Computed values

RPBE gives the Os4TlSb12(100) surface (Im-3, no. 204) (slab: large) an O adsorption energy (RPBE) of 0.64 eV.

RPBE gives the NiPd6Bi4Te4(0001) surface (P3m1, no. 156) an O adsorption energy (RPBE) of 1.61 eV, a RPBE adsorption energy of OH of 0.96 eV and a RPBE adsorption energy difference ΔE_O − ΔE_OH of 0.65 eV.

RPBE predicts that the NaNi17CuIn36Sn5(010) surface (P1, no. 1) (remark: relaxed again to a volume 10% larger than its try's) has an O adsorption energy (RPBE) of 0.36 eV, a RPBE adsorption energy of CO of -1.34 eV and a RPBE adsorption energy difference ΔE_O − ΔE_CO of 1.70 eV.

RPBE gives the (0001) surface of MgNi8Pt19Ag6Au2 (P-3m1) (slab: large) an O adsorption energy (RPBE) of 2.48 eV, a RPBE adsorption energy of OOH of 4.42 eV and a RPBE adsorption energy difference ΔE_O − ΔE_OOH of -1.93 eV.

RPBE gives the (301) surface of Fe4Pt5 (I4/mmm) an O adsorption energy (RPBE) of 0.30 eV, a RPBE adsorption energy of CO of -1.23 eV and a RPBE adsorption energy difference ΔE_O − ΔE_CO of 1.52 eV.

RPBE predicts that the CsRh3O6(001) surface (Cmcm, no. 63) (slab: large) has an O adsorption energy (RPBE) of 3.26 eV, a RPBE adsorption energy of OOH of 3.95 eV and a RPBE adsorption energy difference ΔE_O − ΔE_OOH of -0.69 eV.

RPBE gives the CaLaGe3(010) surface (Cmcm, no. 63) an O adsorption energy (RPBE) of -0.82 eV.

RPBE predicts that the (111) surface of PtZn2Ga (P4/mmm) (slab: large) (remark: relaxed again to a volume 8% larger than its try's) has an O adsorption energy (RPBE) of 0.28 eV, a RPBE adsorption energy of CO of -0.46 eV and a RPBE adsorption energy difference ΔE_O − ΔE_CO of 0.74 eV.

RPBE predicts that the Mn4Pt5(301) surface (I4/mmm, no. 139) (remark: relaxed again to a volume 13% larger than its try's) has an O adsorption energy (RPBE) of 0.03 eV, a RPBE adsorption energy of CO of -1.52 eV and a RPBE adsorption energy difference ΔE_O − ΔE_CO of 1.55 eV.

RPBE gives the (100) surface of Ta2Ga5Al (P21) an O adsorption energy (RPBE) of -0.68 eV.

RPBE predicts that the (100) surface of Mn5Si3B (Cmc21) has an O adsorption energy (RPBE) of -0.27 eV, a C adsorption energy (RPBE) of 2.39 eV and a difference in energy of adsorption (C minus O) at the GGA-RPBE level of 2.65 eV.

RPBE gives the CuSb(10-10) surface (P63/mmc, no. 194) an O adsorption energy (RPBE) of 1.56 eV.

RPBE gives the TiFe40Zn7(001) surface (Cm, no. 8) an O adsorption energy (RPBE) of 0.46 eV, a C adsorption energy (RPBE) of 2.99 eV and a difference in energy of adsorption (C minus O) at the GGA-RPBE level of 2.54 eV.

RPBE gives the (0001) surface of Pt3Tl (P63/mmc) an O adsorption energy (RPBE) of 1.19 eV, a RPBE adsorption energy of OH of 1.12 eV and a RPBE adsorption energy difference ΔE_O − ΔE_OH of 0.07 eV.

RPBE gives the Mg2Cr8Pd9Pt4Cd(001) surface (P4/mmm, no. 123) an O adsorption energy (RPBE) of 0.10 eV, a RPBE adsorption energy of CO of -1.07 eV and a RPBE adsorption energy difference ΔE_O − ΔE_CO of 1.16 eV.

RPBE gives the CePt3(111) surface (Pm-3m, no. 221) an O adsorption energy (RPBE) of 0.48 eV, a RPBE adsorption energy of CO of -1.22 eV and a RPBE adsorption energy difference ΔE_O − ΔE_CO of 1.70 eV.

RPBE predicts that the Ru5Rh7(0001) surface (R3m, no. 160) has an O adsorption energy (RPBE) of 0.74 eV, a N adsorption energy (RPBE) of 0.15 eV and a difference in energy of adsorption (N minus O) at the GGA-RPBE level of -0.59 eV.

RPBE gives the BiPd2Te2(0001) surface (P63/mmc, no. 194) an O adsorption energy (RPBE) of 2.24 eV, a RPBE adsorption energy of OH of 1.21 eV and a RPBE adsorption energy difference ΔE_O − ΔE_OH of 1.03 eV.

RPBE gives the NdCo9Si4(110) surface (I4/mcm, no. 140) an O adsorption energy (RPBE) of -1.03 eV.

RPBE gives the MnP-type PtSi(011) surface (slab: large) an O adsorption energy (RPBE) of -0.25 eV, a RPBE adsorption energy of CO of -0.40 eV and a RPBE adsorption energy difference ΔE_O − ΔE_CO of 0.15 eV.

RPBE gives the ordered Ni3Ge0.5Si0.5(112) surface (P4/mmm, no. 123) an O adsorption energy (RPBE) of 0.14 eV, a RPBE adsorption energy of CO of -1.80 eV and a RPBE adsorption energy difference ΔE_O − ΔE_CO of 1.94 eV.

RPBE predicts that the Cu3SeI2(010) surface (Imm2, no. 44) (slab: large) (remark: relaxed again to a volume 9% larger than its try's) has an O adsorption energy (RPBE) of 2.22 eV, a RPBE adsorption energy of OOH of 4.49 eV and a RPBE adsorption energy difference ΔE_O − ΔE_OOH of -2.27 eV.

RPBE gives the FeNi15Cu4(001) surface (P4/n, no. 85) an O adsorption energy (RPBE) of 0.34 eV, a RPBE adsorption energy of CO of -1.08 eV and a RPBE adsorption energy difference ΔE_O − ΔE_CO of 1.42 eV.

RPBE gives the (111) surface of L12 Pt3Ga (Pm-3m) an O adsorption energy (RPBE) of 1.38 eV, a RPBE adsorption energy of CO of -1.56 eV and a RPBE adsorption energy difference ΔE_O − ΔE_CO of 2.95 eV.